clean Ni(111) single-crystal surface, ordered monolayer of the phosphonic acid C6H7O3P (R-PO(OH)2 → RPO3* + H2, R = phenyl), 2-molecule cell, 3.85 molecules/nm² by BEEF-vdW on rev-vdW-DF2 geometries (remark: not checked against measurements; uncertain by about 0.2 μB) -> change in the ferromagnetic slab's spin moment on coating 0.5 μB per molecule